crystal	system	functional	remark	¹⁷O quadrupole coupling C_Q (eQV_zz/h) [MHz]
low-density a-InGaZnO$_4$ (ρ = 5.24 g/cm³)	O atom (bonded to 2 Ga and 1 Zn at 1.83 to 1.96 Å), quenched structure 1, no defects	HSE06 on r2SCAN geometries	such values missed their lab check; a learned potential made the glass	5.33